Computed values

Compound  Symmetry  Case  Theory  Result  lab value
tetragonal As1 B1 Si2  P-42c  -  r2SCAN  mass per unit volume 3.63 g/cm^3; signed distance to the hull of all other phases (positive above) 28 meV per atom; total DOS at the Fermi energy 0.02 per eV per atom  -
rhombohedral ordered CaTe0.2S0.8  R-3m  -  r2SCAN+rVV10  mass per unit volume 3.09 g/cm^3; signed distance to the hull of all other phases (positive above) 33 meV per atom; cohesive energy 4.93 eV per atom  -
orthorhombic Bi1 O6 Sc3  Pbcm  -  r2SCAN+rVV10  mass per unit volume 5.78 g/cm^3; signed distance to the hull of all other phases (positive above) 29 meV per atom; cohesive energy 6.47 eV per atom  -
orthorhombic Ge1 Li2 Mn2 Te5  Cmc21  -  r2SCAN  mass per unit volume 4.45 g/cm^3; cohesive energy 3.07 eV per atom  -
calcium ferrite-type CaAl2O4  Pnma  -  r2SCAN  mass per unit volume 3.99 g/cm^3; signed distance to the hull of all other phases (positive above) 32 meV per atom; cohesive energy 6.24 eV per atom  CaAl2O4 (P21/c): density = 2.981 g/cm³ (298 K)
LiFe3PdAl5  R3m  -  PBEsol  mass per unit volume 5.57 g/cm^3; total DOS at the Fermi energy 0.76 per eV per atom  -
monoclinic Pt1 Se2 Sr1  P21/m  -  r2SCAN  mass per unit volume 6.83 g/cm^3; signed distance to the hull of all other phases (positive above) 147 meV per atom; cohesive energy 4.37 eV per atom  -
Bi2PdHfO6  Pmna  -  r2SCAN+rVV10  mass per unit volume 9.83 g/cm^3; cohesive energy 5.20 eV per atom  -
triclinic Bi2 Ni3 S2  P1  -  r2SCAN+rVV10  mass per unit volume 8.40 g/cm^3; cohesive energy 3.87 eV per atom; total DOS at the Fermi energy 0.443 per eV per atom  Bi2 Ni3 S2 (parkerite, Pmc21): density = 8.4 g/cm³
Cu3GeO5  P2/m  -  r2SCAN  mass per unit volume 6.19 g/cm^3; signed distance to the hull of all other phases (positive above) 25 meV per atom; cohesive energy 4.40 eV per atom  -
hexagonal Hf2 Nb1 O6  P63/mmc  -  r2SCAN  mass per unit volume 7.71 g/cm^3; signed distance to the hull of all other phases (positive above) 244 meV per atom; cohesive energy 7.24 eV per atom; total DOS at the Fermi energy 0.19 per eV per atom  -
rhombohedral Bi1 F1 Sb1  R-3m  -  r2SCAN+rVV10  mass per unit volume 7.48 g/cm^3; signed distance to the hull of all other phases (positive above) 295 meV per atom; cohesive energy 2.97 eV per atom; total DOS at the Fermi energy 0.13 per eV per atom  -
monoclinic Ta3 W4  C2/m  NM calculation  r2SCAN  mass per unit volume 18.22 g/cm^3; cohesive energy 8.04 eV per atom; total DOS at the Fermi energy 0.605 per eV per atom  -
rhombohedral C5 Hf4 Nb1  R-3m  -  r2SCAN  mass per unit volume 11.78 g/cm^3; signed distance to the hull of all other phases (positive above) 7 meV per atom; cohesive energy 8.00 eV per atom; total DOS at the Fermi energy 0.21 per eV per atom  -
Zn2Al2O5  P63/mmc  -  r2SCAN  mass per unit volume 4.31 g/cm^3; signed distance to the hull of all other phases (positive above) 230 meV per atom; cohesive energy 5.09 eV per atom  -
NiInO3  R3  -  r2SCAN+U  mass per unit volume 6.79 g/cm^3; signed distance to the hull of all other phases (positive above) 122 meV per atom  -
monoclinic O6 Si1 Sr2 Ti1  P21  -  r2SCAN  mass per unit volume 4.31 g/cm^3; signed distance to the hull of all other phases (positive above) 88 meV per atom; cohesive energy 6.27 eV per atom  -
tetragonal Co3 In1  P4/nmm  -  r2SCAN  mass per unit volume 8.60 g/cm^3; signed distance to the hull of all other phases (positive above) 83 meV per atom; cohesive energy 4.07 eV per atom; total DOS at the Fermi energy 0.63 per eV per atom  -
monoclinic Ge1 Mn2 Se6 Ta1  Pm  -  r2SCAN+rVV10  mass per unit volume 6.10 g/cm^3; signed distance to the hull of all other phases (positive above) 37 meV per atom; cohesive energy 4.26 eV per atom; total DOS at the Fermi energy 0.07 per eV per atom  -
trigonal Al2 Mg1 Se4  P-3m1  -  r2SCAN  mass per unit volume 3.79 g/cm^3; signed distance to the hull of all other phases (positive above) 27 meV per atom; cohesive energy 3.86 eV per atom  -
monoclinic C1 Hf2 Ta1  P21/m  -  r2SCAN  mass per unit volume 13.64 g/cm^3; signed distance to the hull of all other phases (positive above) 46 meV per atom; cohesive energy 7.61 eV per atom; total DOS at the Fermi energy 0.73 per eV per atom  -
chalcopyrite magnesium silicon arsenide  -  -  r2SCAN  mass per unit volume 3.59 g/cm^3; signed distance to the hull of all other phases (positive above) -21 meV per atom; cohesive energy 3.45 eV per atom  -
Mg5CBi2  P4/mmm  -  r2SCAN+rVV10  mass per unit volume 4.97 g/cm^3; signed distance to the hull of all other phases (positive above) 146 meV per atom; cohesive energy 2.78 eV per atom; total DOS at the Fermi energy 0.33 per eV per atom  -
FeCuAsI  P21/m  -  r2SCAN+rVV10  mass per unit volume 6.59 g/cm^3; signed distance to the hull of all other phases (positive above) 148 meV per atom; cohesive energy 3.44 eV per atom; total DOS at the Fermi energy 0.33 per eV per atom  -